First-principles data

| compound | space group | case | theory | remark | result |
|---|---|---|---|---|---|
| diarsenic trioxide (As2O3) | - | Si substituting for As (site 2 of 2) in a sheet, 1/8 substitution | DFT (r2SCAN) | - | net μ_spin per cell 1 Bohr magnetons; maximum local spin moment 0.137 Bohr magnetons |
| NaLiBa2H6 | P4/mmm | Mg substituting for Na, 1 in 4 | DFT-PBEsol | doubtful | net μ_spin per cell 0.260 Bohr magnetons; maximum local spin moment 0.010 Bohr magnetons |
| Ba2TiSnO6 | Fm-3m | Al substituting for Sn, 1/4 substitution | DFT-PBEsol | doubtful | net μ_spin per cell 0.313 Bohr magnetons; maximum local spin moment 0.026 Bohr magnetons |
| thortveitite-type In2Ge2O7 | C2/m | Co substituting for Ge, 1 in 8 | TM | - | net μ_spin per cell 4.999 Bohr magnetons; maximum local spin moment 3.093 Bohr magnetons |
| BN | F-43m | Cu substituting for B, 1 in 27 | DFT (r2SCAN) | - | net μ_spin per cell 2 Bohr magnetons; maximum local spin moment 0.632 Bohr magnetons |
| ramsdellite TiO2 | Pnma | Lu substituting for Ti, 1 in 8 | PBEsol+SOC | - | net μ_spin per cell 0.998 Bohr magnetons; maximum local spin moment 0.562 Bohr magnetons; magnitude of the largest atomic orbital magnetic moment 0.005 Bohr magnetons |
| calcium pyroniobate (Ca2Nb2O7) | Fd-3m | Te substituting for Nb, 1/8 substitution | DFT-PBEsol | doubtful: the moment doesn't fit the electron count, so bands are partly filled on this k-mesh | net μ_spin per cell 0.549 Bohr magnetons; maximum local spin moment 0.083 Bohr magnetons |
| Cu2ZrSTe2 | P-1 | neutral Te-site vacancy (4-fold site), 24 atoms per supercell | DFT-PBEsol | doubtful: the moment doesn't fit the electron count, so bands are partly filled on this k-mesh | net μ_spin per cell 1.625 Bohr magnetons; maximum local spin moment 0.478 Bohr magnetons |
| Cd3AsI3 | Pm | neutral As vacancy, 28-atom cell | r2SCAN+rVV10 | - | net μ_spin per cell 0.983 Bohr magnetons; maximum local spin moment 0.089 Bohr magnetons |
| Zn8S7Se | P-4m2 | In substituting for Zn (site 3 of 4), 6.25% In | BEEF-vdW | doubtful: the moment doesn't fit the electron count, so bands are partly filled on this k-mesh | net μ_spin per cell 0.750 Bohr magnetons; maximum local spin moment 0.200 Bohr magnetons |
| AgAlTe2 | I-42d | Pt substituting for Ag, 1 in 8 | DFT (r2SCAN) | - | net μ_spin per cell 1 Bohr magnetons; maximum local spin moment 0.416 Bohr magnetons |
| CaHfSiO5 | C2/c | Bi substituting for Si, 1/4 substitution | MGGAC | - | net μ_spin per cell 1 Bohr magnetons; maximum local spin moment 0.237 Bohr magnetons |